DFT results

When Y3PTe2 (C2/m) is calculated with r²SCAN+rVV10, the absorption cross section per particle volume (C_abs/V) for a small sphere immersed in water, 400 to 700 nm is 13 μm²/μm³ and the absorption cross section per particle volume (C_abs/V) for a small sphere immersed in water, 700 to 1350 nm is 15 μm²/μm³.

We ran r2SCAN on CaAu6Zn3 (P1) and found that its absorption cross section per particle volume (C_abs/V) for a small sphere immersed in water, 400 to 700 nm is 27 μm²/μm³ and its absorption cross section per particle volume (C_abs/V) for a small sphere immersed in water, 700 to 1350 nm is 2.7 μm²/μm³.

When W2RuB2 (P4/mnc) is calculated with r2SCAN, the absorption cross section per particle volume (C_abs/V) for a small sphere immersed in water, 400 to 700 nm is 11 μm²/μm³ and the absorption cross section per particle volume (C_abs/V) for a small sphere immersed in water, 700 to 1350 nm is 2.4 μm²/μm³.

When Sr5Ge5Si2 (C2/m) is calculated with r2SCAN, the absorption cross section per particle volume (C_abs/V) for a small sphere immersed in water, 400 to 700 nm is 15 μm²/μm³ and the absorption cross section per particle volume (C_abs/V) for a small sphere immersed in water, 700 to 1350 nm is 9.4 μm²/μm³.

We ran r2SCAN on Ca3Cu2Al7 (R-3m) and found that its absorption cross section per particle volume (C_abs/V) for a small sphere immersed in water, 400 to 700 nm is 15 μm²/μm³ and its absorption cross section per particle volume (C_abs/V) for a small sphere immersed in water, 700 to 1350 nm is 4.9 μm²/μm³.

We ran r2SCAN on Sr3Ni2Cu2As4 (P-3m1) and found that its absorption cross section per particle volume (C_abs/V) for a small sphere immersed in water, 400 to 700 nm is 16 μm²/μm³ and its absorption cross section per particle volume (C_abs/V) for a small sphere immersed in water, 700 to 1350 nm is 9.4 μm²/μm³.

We ran r2SCAN on VAgAu2 (P4/mmm) and found that its absorption cross section per particle volume (C_abs/V) for a small sphere immersed in water, 400 to 700 nm is 18 μm²/μm³ and its absorption cross section per particle volume (C_abs/V) for a small sphere immersed in water, 700 to 1350 nm is 3.9 μm²/μm³.

When YAlSi (I41md) is calculated with r2SCAN, the absorption cross section per particle volume (C_abs/V) for a small sphere immersed in water, 400 to 700 nm is 15 μm²/μm³ and the absorption cross section per particle volume (C_abs/V) for a small sphere immersed in water, 700 to 1350 nm is 4.7 μm²/μm³.

We ran r2SCAN on Pd2Cu2Al3 (R-3m) and found that its absorption cross section per particle volume (C_abs/V) for a small sphere immersed in water, 400 to 700 nm is 26 μm²/μm³ and its absorption cross section per particle volume (C_abs/V) for a small sphere immersed in water, 700 to 1350 nm is 3.3 μm²/μm³.

When Sc2Rh5SnB2 (P4/mbm) is calculated with r2SCAN, the absorption cross section per particle volume (C_abs/V) for a small sphere immersed in water, 400 to 700 nm is 14 μm²/μm³ and the absorption cross section per particle volume (C_abs/V) for a small sphere immersed in water, 700 to 1350 nm is 5.1 μm²/μm³.

We ran r2SCAN on Zr2PdPt (Pmn21) and found that its absorption cross section per particle volume (C_abs/V) for a small sphere immersed in water, 400 to 700 nm is 16 μm²/μm³ and its absorption cross section per particle volume (C_abs/V) for a small sphere immersed in water, 700 to 1350 nm is 5.2 μm²/μm³.

When Y3Rh7Pd2 (R-3m) is calculated with r2SCAN, the absorption cross section per particle volume (C_abs/V) for a small sphere immersed in water, 400 to 700 nm is 13 μm²/μm³ and the absorption cross section per particle volume (C_abs/V) for a small sphere immersed in water, 700 to 1350 nm is 3.4 μm²/μm³.

We ran r²SCAN+rVV10 on La6P5S (C2/m) and found that its absorption cross section per particle volume (C_abs/V) for a small sphere immersed in water, 400 to 700 nm is 10 μm²/μm³ and its absorption cross section per particle volume (C_abs/V) for a small sphere immersed in water, 700 to 1350 nm is 2.8 μm²/μm³.

We ran r2SCAN on CaRh3Ge7 (R-3c) and found that its absorption cross section per particle volume (C_abs/V) for a small sphere immersed in water, 400 to 700 nm is 11 μm²/μm³ and its absorption cross section per particle volume (C_abs/V) for a small sphere immersed in water, 700 to 1350 nm is 3.9 μm²/μm³.

We ran r2SCAN on BaMgAuAl2 (Imm2) and found that its absorption cross section per particle volume (C_abs/V) for a small sphere immersed in water, 400 to 700 nm is 19 μm²/μm³ and its absorption cross section per particle volume (C_abs/V) for a small sphere immersed in water, 700 to 1350 nm is 5.4 μm²/μm³.

When Laves phase U2Fe3Ge is calculated with r2SCAN, the absorption cross section per particle volume (C_abs/V) for a small sphere immersed in water, 400 to 700 nm is 11 μm²/μm³ and the absorption cross section per particle volume (C_abs/V) for a small sphere immersed in water, 700 to 1350 nm is 3.1 μm²/μm³.

When HfNb15 (Pm-3m) is calculated with r2SCAN, the absorption cross section per particle volume (C_abs/V) for a small sphere immersed in water, 400 to 700 nm is 14 μm²/μm³ and the absorption cross section per particle volume (C_abs/V) for a small sphere immersed in water, 700 to 1350 nm is 4.1 μm²/μm³.

We ran r2SCAN on TaAgAu2 (P4/mmm) and found that its absorption cross section per particle volume (C_abs/V) for a small sphere immersed in water, 400 to 700 nm is 23 μm²/μm³ and its absorption cross section per particle volume (C_abs/V) for a small sphere immersed in water, 700 to 1350 nm is 4.3 μm²/μm³.

When rhodium monotelluride (P2_1/c) is calculated with r2SCAN, the absorption cross section per particle volume (C_abs/V) for a small sphere immersed in water, 400 to 700 nm is 15 μm²/μm³ and the absorption cross section per particle volume (C_abs/V) for a small sphere immersed in water, 700 to 1350 nm is 4.5 μm²/μm³.

We ran r2SCAN on Pd4AuIn (C2/m) and found that its absorption cross section per particle volume (C_abs/V) for a small sphere immersed in water, 400 to 700 nm is 21 μm²/μm³ and its absorption cross section per particle volume (C_abs/V) for a small sphere immersed in water, 700 to 1350 nm is 5.4 μm²/μm³.

When Y2Mg6Zr (P6/mmm) is calculated with r2SCAN, the absorption cross section per particle volume (C_abs/V) for a small sphere immersed in water, 400 to 700 nm is 25 μm²/μm³ and the absorption cross section per particle volume (C_abs/V) for a small sphere immersed in water, 700 to 1350 nm is 5.2 μm²/μm³.

We ran r2SCAN on Hf4CuAu (P4/mmm) and found that its absorption cross section per particle volume (C_abs/V) for a small sphere immersed in water, 400 to 700 nm is 12 μm²/μm³ and its absorption cross section per particle volume (C_abs/V) for a small sphere immersed in water, 700 to 1350 nm is 5.3 μm²/μm³.

When FeNi (Fd-3m) is calculated with r2SCAN, the absorption cross section per particle volume (C_abs/V) for a small sphere immersed in water, 400 to 700 nm is 15 μm²/μm³ and the absorption cross section per particle volume (C_abs/V) for a small sphere immersed in water, 700 to 1350 nm is 5.6 μm²/μm³.

When Sr3Cu4Si4 (Immm) is calculated with r2SCAN, the absorption cross section per particle volume (C_abs/V) for a small sphere immersed in water, 400 to 700 nm is 25 μm²/μm³ and the absorption cross section per particle volume (C_abs/V) for a small sphere immersed in water, 700 to 1350 nm is 8.7 μm²/μm³.